With OFR2, we obtain for Nb5Mo (space group Cmmm, #65) a density of states N(E) averaged over approximately EF ± 0.2 eV of 1.256 states/eV per atom.
Calculations on Zr2CO (space group Pmma) (on the lattice of Zr2CN) with HISS+SOC yield a density of states N(E) averaged over approximately EF ± 0.2 eV of 0.193 states/eV per atom.
With DFT (LDA), we obtain for Zr5Zn (space group P4/mmm, #123) a density of states N(E) averaged over approximately EF ± 0.2 eV of 1.332 states/eV per atom.
Calculations on RhAl2 (space group Cmcm, #63) with DFT (LDA) yield a density of states N(E) averaged over approximately EF ± 0.2 eV of 0.264 states/eV per atom.
Calculations on HfPtS2 (space group R-3m, #166) with DFT-HSE06 yield a density of states N(E) averaged over approximately EF ± 0.2 eV of 0.366 states/eV per atom and a Fermi velocity averaged over the Fermi surface of 3.459 10⁵ m/s.
Calculations on ZrTiMo2Si4 (space group Pm, #6) with DFT-r2SCAN yield a density of states N(E) averaged over approximately EF ± 0.2 eV of 0.488 states/eV per atom.
Calculations on TaNbV3 (space group Cm, #8) (under 6 GPa) with optB86b-vdW yield a density of states N(E) averaged over approximately EF ± 0.2 eV of 1.497 states/eV per atom.
Calculations on W2IrNi (space group Pmmm) with DFT (LDA) yield a density of states N(E) averaged over approximately EF ± 0.2 eV of 0.698 states/eV per atom and a Fermi velocity averaged over the Fermi surface of 3.747 10⁵ m/s.
With DFT-PBEsol, we obtain for Nb2B (space group R3m, #160) a density of states N(E) averaged over approximately EF ± 0.2 eV of 0.769 states/eV per atom.
Calculations on TaPt2 (space group Cmcm) with SG4 yield a density of states N(E) averaged over approximately EF ± 0.2 eV of 0.449 states/eV per atom.
With MN12-L, we obtain for Y2GaGe (space group Amm2, #38) a density of states N(E) averaged over approximately EF ± 0.2 eV of 0.666 states/eV per atom and a Fermi velocity averaged over the Fermi surface of 3.325 10⁵ m/s.
With HISS, we obtain for HfNi3 (space group Pm-3m, #221) a density of states N(E) averaged over approximately EF ± 0.2 eV of 0.134 states/eV per atom, an arithmetic mean of the Voigt and Reuss shear moduli of 96.84 GPa, a modulus of elasticity (Hill average) of 250.6 GPa, a second-order elastic constant C11 of 323.9 GPa, a second-order elastic constant C12 of 142.0 GPa and a second-order elastic constant C44 of 101.0 GPa.
Calculations on YNb2Ge2 (space group I4/mmm, #139) with mBEEF yield a density of states N(E) averaged over approximately EF ± 0.2 eV of 0.284 states/eV per atom.
With rev-vdW-DF2, we obtain for W4Rh (space group I4/mmm, #139) a density of states N(E) averaged over approximately EF ± 0.2 eV of 1.290 states/eV per atom.
Calculations on ZnRuGa (space group Pmmm) with DFT-r2SCAN yield a density of states N(E) averaged over approximately EF ± 0.2 eV of 0.485 states/eV per atom, a Fermi velocity averaged over the Fermi surface of 5.980 10⁵ m/s, a direction-averaged Drude plasma frequency of 5.979 eV and a product of resistivity and electron mean free path, averaged over directions of 10.54 10⁻¹⁶ Ω m².
Calculations on BaCuZnGa2 (space group I-4m2, #119) with DFT-r2SCAN yield a density of states N(E) averaged over approximately EF ± 0.2 eV of 0.592 states/eV per atom, a direction-averaged Drude plasma frequency of 4.747 eV, a Drude ħω_p (ab-plane component) of 4.684 eV, a Drude plasma energy ħω_p along the c axis of 4.869 eV, a product of resistivity and electron mean free path, averaged over directions of 14.17 10⁻¹⁶ Ω m² and a ρ0λ within the basal plane of 13.22 10⁻¹⁶ Ω m².
With SCAN, we obtain for Au2Al (space group I4/mcm, #140) (with the lattice vectors of Au2In) (remark: doubtful) a density of states N(E) averaged over approximately EF ± 0.2 eV of 0.310 states/eV per atom.
With HISS, we obtain for YV2Ga2 (space group I4/mmm, #139) (under 20 GPa) a density of states N(E) averaged over approximately EF ± 0.2 eV of 0.591 states/eV per atom.
With DFT-r2SCAN, we obtain for AgZrRuRh (space group F-43m, #216) (with the lattice vectors of MgZrRuRh) a density of states N(E) averaged over approximately EF ± 0.2 eV of 1.049 states/eV per atom, a Fermi velocity averaged over the Fermi surface of 2.740 10⁵ m/s, a direction-averaged Drude plasma frequency of 4.346 eV and a product of resistivity and electron mean free path, averaged over directions of 8.625 10⁻¹⁶ Ω m².
With WC, we obtain for TiCu2Al3 (space group Pm) a density of states N(E) averaged over approximately EF ± 0.2 eV of 0.390 states/eV per atom.
Calculations on Ba3In2Zn (space group P4/mmm, #123) with r²SCAN+D4 (remark: doubtful) yield a density of states N(E) averaged over approximately EF ± 0.2 eV of 0.823 states/eV per atom.
With PBEsol+SOC, we obtain for CaPt5 (space group P6/mmm, #191) a density of states N(E) averaged over approximately EF ± 0.2 eV of 0.613 states/eV per atom.
With WC+SOC, we obtain for beta-elemental tin a density of states N(E) averaged over approximately EF ± 0.2 eV of 0.488 states/eV per atom and a Fermi velocity averaged over the Fermi surface of 12.24 10⁵ m/s.
Calculations on Zn2AuCu (space group P4/mmm) (on the lattice of Pt2AuCu) with rev-vdW-DF2 yield a density of states N(E) averaged over approximately EF ± 0.2 eV of 0.281 states/eV per atom and a Fermi velocity averaged over the Fermi surface of 9.553 10⁵ m/s.
Calculations on Ru2PtNi (space group Cmmm, #65) (+0.8% (100) biaxial strain) with AM05 yield a density of states N(E) averaged over approximately EF ± 0.2 eV of 1.491 states/eV per atom, a Fermi velocity averaged over the Fermi surface of 3.526 10⁵ m/s, a strain energy of 2.470 meV/atom and an average in-plane normal stress (+ tensile, − compressive) of 3.805 GPa.
With DFT (LDA), we obtain for NbMo4Si (space group Amm2, #38) (-1% uniaxial deformation along [001]) a density of states N(E) averaged over approximately EF ± 0.2 eV of 0.829 states/eV per atom.
With HSE06+D3(BJ), we obtain for NbS2 (niobium disulphide) (space group R-3m, #166) (under 1.5 GPa) a density of states N(E) averaged over approximately EF ± 0.2 eV of 0.442 states/eV per atom and a Fermi velocity averaged over the Fermi surface of 5.822 10⁵ m/s.
With DFT-r2SCAN, we obtain for Ca2CuGa (space group Fm-3m) a density of states N(E) averaged over approximately EF ± 0.2 eV of 0.621 states/eV per atom, a Fermi velocity averaged over the Fermi surface of 6.403 10⁵ m/s, a direction-averaged Drude plasma frequency of 5.551 eV and a product of resistivity and electron mean free path, averaged over directions of 11.11 10⁻¹⁶ Ω m².
With DFT-PBEsol, we obtain for Ta3Co2In3 (space group P-62m, #189) a density of states N(E) averaged over approximately EF ± 0.2 eV of 0.543 states/eV per atom, a spin polarization ratio near the Fermi energy of -16.49 %, an arithmetic mean of the Voigt and Reuss shear moduli of 76.05 GPa, a modulus of elasticity (Hill average) of 198.4 GPa, a second-order elastic constant C11 of 262.2 GPa and a second-order elastic constant C12 of 113.0 GPa.
With AM05, we obtain for FePtNi (space group I4mm, #107) (+1.6% (110) biaxial strain) a density of states N(E) averaged over approximately EF ± 0.2 eV of 0.821 states/eV per atom, a Fermi velocity averaged over the Fermi surface of 3.943 10⁵ m/s, a spin polarization ratio near the Fermi energy of -50.52 % and a largest local spin magnetic moment μ_spin of 2.878 μB.
Calculations on GaSn (space group C2/m) with DFT-PBEsol yield a density of states N(E) averaged over approximately EF ± 0.2 eV of 0.465 states/eV per atom.
Calculations on Ta2NbWRu2 (space group Cmmm, #65) (under 15 GPa) with DFT-PBEsol yield a density of states N(E) averaged over approximately EF ± 0.2 eV of 0.658 states/eV per atom.